First-principles data

Crystal & Space group & System & experiment & Functional & Remark & Result \\
\hline
rock-salt RbH & Fm-3m & (110) surface, 12.6 Å film & - & HSE06@PBE & - & ionization potential 3.86 eV \\
PbSiGe2 & No. 160 & (11-20) face, t_film = 4.2 Å & - & DFT-PBEsol & - & mean distance to the nearest neighbour 2.471 Å; distance between the film's outermost nuclei 3.074 Å; shortest distance between two atoms 2.379 Å \\
Mg2CdZnO4 & Cm & (010) surface, 5.1 Å film & - & DFT-r2SCAN & - & theoretical band gap 2.20 eV \\
ScInN2 & P4/mmm & (110) surface, 11.4 Å film & - & vdW-DF-cx & - & electron affinity 3.87 eV \\
TiMoSi2 & No. 31 & (100) face, t_film = 5.9 Å & - & DFT-r2SCAN & - & theoretical band gap 0.00 eV \\
C2Si & No. 156 & - & - & Tersoff (force field) & - & volume 9.2 Å³ per atom \\
AgAl3 & P4/mmm & under -1% of biaxial strain in the (001) plane & - & DFT-PBE & - & density of states within about 0.4 eV of the Fermi level 0.344 states/eV per atom \\
Ag5Pb2O6 & P-31m & neutral O vacancy, 26-atom cell & - & DFT-PBE & - & density of states within about 0.4 eV of the Fermi level 0.176 states/eV per atom \\
CdHgZn2S4 & No. 8 & - & - & PET-MAD-S 1.6 (machine-learned potential) & - & shear modulus (Hill average) 21.03 GPa; Young's modulus (Hill average) 56.83 GPa; Poisson's ratio (Hill average) 0.351; longitudinal speed of sound in a polycrystal 4.172 km/s; transverse speed of sound in a polycrystal 1.997 km/s; elastic Debye temperature 236.8 K \\
ThCr2Si2-type BaRu2As2 & - & Ge substituting for As (Ge_As), 1 in every 10 substituted & - & DFT-r2SCAN & doubtful: it includes the strain energy of another functional's geometry & substitution energy 0.76 eV \\
NbN & - & thin film exposing the (11-20) face, ≈9 Å thick, Nb → Hf substitution at the outermost Nb sites & - & DFT-PBE & - & density of states within about 0.2 eV of the Fermi level 0.561 states/eV per atom \\
RuNiGe2 & Pmn21 & - & - & DFT-PBEsol & - & lowest optical phonon at the zone centre (negative if imaginary) 96.04 cm⁻¹ \\
Sc2TaNbN4 & No. 187 & (11-20) face, t_film = 4.6 Å & - & DFT-PBE & - & work function 3.36 eV \\
ordered Sn0.5Si0.5O2 & No. 20 & - & - & DFT-PBEsol & - & shear modulus (Hill average) 15.48 GPa; Young's modulus (Hill average) 31.20 GPa; Poisson's ratio (Hill average) 0.007; longitudinal speed of sound in a polycrystal 2.937 km/s; transverse speed of sound in a polycrystal 2.069 km/s \\
FeCoB2 & No. 11 & (010) face, t_film = 7.5 Å & - & DFT-PBE & - & mean distance to the nearest neighbour 1.932 Å; distance between the film's outermost nuclei 5.932 Å; shortest distance between two atoms 1.780 Å \\
In4GaP4As & No. 8 & (010) face, t_film = 4.1 Å & - & HSE06@PBE & - & electron affinity 3.46 eV \\
Sb & - & thin film exposing the (11-20) face, ≈11 Å thick, Sb → As substitution at the outermost Sb sites & - & DFT-PBE & doubtful: the k-points may have missed a band edge, or a crossing of bands & ionization potential 4.81 eV \\
Sb4SeS2Te3 & No. 8 & - & - & rSCAN & doubtful: it includes the strain energy of another functional's geometry & formation energy 0.08 eV per atom \\
ordered Ga0.75Al0.25As & No. 8 & (010) face, t_film = 8.2 Å & - & MACE-MPA-0 (machine-learned potential) & - & surface energy 0.59 J/m² \\
Zn3Si2GeN6 & No. 157 & Al substituting for Si (Al_Si), 1 in every 6 substituted & - & DFT-PBE & - & substitution energy -0.65 eV \\
Na3Cl2Br & No. 187 & - & - & DFT-PBE & - & elastic Debye temperature 214.7 K \\
GaSb & - & (10-10) film, about 8 Å thick, with P for the outermost Sb & - & DFT-PBEsol & - & ionization potential 5.33 eV \\
wurtzite CdTe & - & (11-20) face, t_film = 13.8 Å & CdTe (F-43m): electron affinity 4.28 eV (p-type) & optB88-vdW & - & electron affinity 4.22 eV \\
ordered Sb2Se0.5Te2.5 & - & neutral Se on the Te site (Se_Te) (site 2 of 3) in a sheet, supercell of 20 atoms & - & HSE06@PBE & doubtful & electron affinity 4.38 eV \\